Simulation summary

r2SCAN + spin-orbit coupling predicts that Tl2Hg2PdCl8 in C2/m has a spin splitting ΔEVB of 0.00 meV, a spin-splitting parameter α of the valence band of 0.00 eV Å, an energy separation of the spin-split conduction bands of 0.00 meV and a conduction band spin splitting parameter αc of 0.00 eV Å.
r2SCAN + spin-orbit coupling predicts that InTaF6 in P1 has a spin splitting ΔEVB of 0.00 meV, a spin-orbit split-off energy of the conduction band of 0.44 eV and an energy separation of the spin-split conduction bands of 2 meV.
r2SCAN + spin-orbit coupling predicts that Ba3AlHO4 in Pnma has a spin splitting ΔEVB of 0.00 meV, a spin-splitting parameter α of the valence band of 0.00 eV Å, an energy separation of the spin-split conduction bands of 0.00 meV and a conduction band spin splitting parameter αc of 0.00 eV Å.
r2SCAN + spin-orbit coupling predicts that Rb3Tl3CdF8 in R-3m has a spin splitting ΔEVB of 0.00 meV, a spin-splitting parameter α of the valence band of 0.00 eV Å, an energy separation of the spin-split conduction bands of 0.00 meV and a conduction band spin splitting parameter αc of 0.00 eV Å.
r2SCAN + spin-orbit coupling gives MgGa2Se4 in I-42m a spin splitting ΔEVB of 0.00 meV, a spin-splitting parameter α of the valence band of 0.07 eV Å, an energy separation of the spin-split conduction bands of 0.00 meV and a conduction band spin splitting parameter αc of 0.10 eV Å.
r2SCAN + spin-orbit coupling gives LaCuTeS in R-3m a spin splitting ΔEVB of 0.00 meV, a spin-splitting parameter α of the valence band of 0.00 eV Å, an energy separation of the spin-split conduction bands of 0.00 meV and a conduction band spin splitting parameter αc of 0.00 eV Å.
r2SCAN + spin-orbit coupling predicts that Cs4Au2BiAs in Amm2 has a spin splitting ΔEVB of 8 meV, a spin-splitting parameter α of the valence band of 0.18 eV Å, an energy separation of the spin-split conduction bands of 7 meV and a conduction band spin splitting parameter αc of 0.20 eV Å.
r2SCAN + spin-orbit coupling gives Sc2H2BrCl3 in P3m1 a spin splitting ΔEVB of 66 meV and an energy separation of the spin-split conduction bands of 0.00 meV.
r2SCAN + spin-orbit coupling predicts that C3H3InO6 in P6_3 has a spin splitting ΔEVB of 0.00 meV and an energy separation of the spin-split conduction bands of 0.00 meV.
r2SCAN + spin-orbit coupling gives NaNbO3 in Pmn2_1 a spin splitting ΔEVB of 0.00 meV, an energy separation of the spin-split conduction bands of 0.00 meV and a conduction band spin splitting parameter αc of 0.06 eV Å.
r2SCAN + spin-orbit coupling gives ScAlCl6 in C2 a spin splitting ΔEVB of 0.00 meV and an energy separation of the spin-split conduction bands of 7 meV.
r2SCAN + spin-orbit coupling gives C12H33F12N6NaO12Si2 in P-1 a spin splitting ΔEVB of 0.00 meV, a spin-splitting parameter α of the valence band of 0.00 eV Å, an energy separation of the spin-split conduction bands of 0.00 meV and a conduction band spin splitting parameter αc of 0.00 eV Å.